Simulation summary

According to GGA-PBE, Cr3TiN (R-3m) has a volume of 11.5 Å³ per atom.
According to PET-OMat-S (machine-learned potential), orthorhombic Hf2Ag (Cmcm, No. 63) has a bulk modulus of 104 GPa.
At the MACE-MPA-0 (machine-learned potential) level, tetragonal ordered Hf0.75Zr0.25O2 (I-42m, No. 121) (-2% strain applied along the [001] axis) shows a volume of 11.2 Å³ per atom.
At the GGA-PBE level, trigonal Al2NAs (P3m1, No. 156) (in the Al2NP lattice) shows a bulk modulus of 127 GPa.
At the SevenNet-0 (machine-learned potential) level, trigonal PbSi5C3Ge3 (P3m1, No. 156) (remark: doubtful: it relaxed to a cell whose proportions differ from the given one's by over 8%) shows a shear modulus (Hill average) of 31.36 GPa, a Young's modulus (Hill average) of 83.09 GPa, an elastic constant C11 of 119.9 GPa, an elastic constant C12 of 57.52 GPa, an elastic constant C13 of 56.27 GPa and an elastic constant C33 of 132.3 GPa.
At the PBE0@PBE level, NaLiNb2O6 (R3) (at 1.5 GPa) shows a calculated band gap of 5.79 eV.
At the optB86b-vdW level, monoclinic LaScAlBiO6 (Pm, No. 6) shows a mean electron effective mass of 1.01 electron masses.
At the GGA-PBEsol level, TaNbN2 (P-6) (+2.25% shear strain between [11-20] and [1-100]) shows a density of states within about 0.4 eV of the Fermi level of 0.129 states/eV per atom, an energy relative to the unstrained cell of 2.800 meV/atom and a shear stress of 3.535 GPa.